{"formula": "clean ruthenium (0001) surface", "case": "(2,4-dimethylpentadienyl)(ethylcyclopentadienyl)ruthenium adsorbed on a full inhibitor layer of acetic acid (bound by AcOH → C2H3O2* + ½ H2; 7.6 per nm²), 1.57 nm² cell", "xc": "r2SCAN+rVV10", "remark": "not checked against measurements", "molecular adsorption energy (negative if bound) [eV]": -0.52}
{"formula": "single Mo adatom at an Ag-substituted close-packed step of Mo(110), with every second edge atom replaced by Ag", "xc": "RPBE", "remark": "the same calculation in r2SCAN+rVV10 missed its lab check on barriers; the adatom is metastable, as it's lower once it enters or rearranges the surface; the added element's arrangement is assumed", "hopping barrier on the upper terrace [eV]": 0.635, "hopping barrier along the step's foot [eV]": 0.796, "barrier for descending the step by a hop, from its upper edge [eV]": 1.934, "Ehrlich-Schwoebel barrier by a hop (descent saddle less terrace saddle) [eV]": 1.814, "barrier for descending the step by exchange, from its upper edge [eV]": 0.474, "Ehrlich-Schwoebel barrier by exchange (descent saddle less terrace saddle) [eV]": 0.354}
{"formula": "OH on S's site in free-standing monolayer 1T-HfS2", "xc": "r2SCAN+rVV10 + spin-orbit coupling", "remark": "depends on the cell's size; such values missed their lab check", "transition level above valence band (0/-1) [eV]": 1.68, "transition level below conduction band (0/-1) [eV]": -0.12, "transition level relative to the vacuum level (0/-1) [eV]": -4.96}
{"formula": "electron-attachment-induced NC4H8 loss from gas-phase GeCl3(NC4H8) giving GeCl3⁻", "case": "ligand: pyrrolidino", "xc": "B2GP-PLYP-D3(BJ)//ωB97X-D3(BJ)", "remark": "not checked against measurements", "thermochemical threshold energy at 0 K [eV]": -0.65}